Computed values

r2SCAN gives Y5Pt2Bi (space group I4/mcm) an Y 4d electron count per atom (filled states) of 2.0, a centre of gravity of the occupied Y 4d states with respect to the Fermi energy of -2.05 eV, a Pt 5d electron count per atom (filled states) of 8.9, a centre of gravity of the occupied Pt 5d states with respect to the Fermi energy of -3.65 eV, a Bi 6s electron count per atom (filled states) of 1.6 and a centre of gravity of the occupied Bi 6s states with respect to the Fermi energy of -11.38 eV.